Q: What does r²SCAN give for a (001)-oriented surface of tetragonal Ni₂YZn₄ (space group P4₂/mnm, #136) (6.0 Å slab)?
A: The mean NN distance is 2.486 angstrom, the distance between the top and bottom atomic planes of the slab is 3.991 angstrom and the minimum nearest-neighbour distance is 2.427 angstrom.

Q: What does r2SCAN+SOC give for a (100)-oriented surface of tetragonal Ag₃AlLa (space group I4mm, #107) (4.3 Å slab) (remark: doubtful: it includes the strain energy of another functional's geometry)?
A: The E_surf is 1.01 J/m².

Task: estimate the PBEsol result for a (110)-oriented slab of Co₂Pt (~7 Å thick ({100} of the parent cubic lattice), outermost Co replaced by Fe).
Answer: mean NN distance 2.452 angstrom, thickness t measured between outermost atomic centres 5.683 angstrom and nearest-neighbor distance between a substituted site and the rest of the film 2.389 angstrom

Q: What does r2SCAN+D3(BJ) give for the neutral oxygen vacancy (3-fold site) in monoclinic HfKO₃ (space group C2/m, #12) (40-atom supercell, elemental reference states)?
A: The E_f is 7.04 eV.